Simulation summary

formula; symmetry; functional; volume [Å³/atom]
NiPd5Si3; I-4m2, No. 119; r²SCAN+rVV10; 14.7